| Compound | Space group | Case | Functional | EA [eV] |
|---|---|---|---|---|
| orthorhombic GeSr2(100) surface | - | top layer Sr, then Sr and 2 Ge, from the bulk band edges | r2SCAN | 1.59 |
| Ba2CoSi2O7 | C2/c | (010) surface, ending in 2 Ba over 2 O, from the bulk band edges | r²SCAN+U | -0.96 |
| MgTi2O2(PO4)2 | P21/c | (10-1) surface, ending in O over O, O, half a plane of P, O, O and Ti, from the bulk band edges | HSE06 | 5.45 |
| tellurite (O2Te) | - | (001)-oriented surface, top layer Te, then 2 O, from the bulk band edges | HSE06 | 1.92 |